amorphous form of InGaZnO$_{4}$, O atom (bonded to 2 In and 1 Ga; 3.87 Å from the defect) at an O vacancy (charge +2; the missing O was bonded to 3 In; nearest metals In at 2.1 Å, In at 2.2 Å, In at 2.2 Å, Zn at 3.0 Å and In at 3.2 Å) | LAK on r²SCAN geometries (remark: such values missed their lab check; a learned potential made the glass) | oxygen-17 quadrupolar coupling C_Q: 5.28 MHz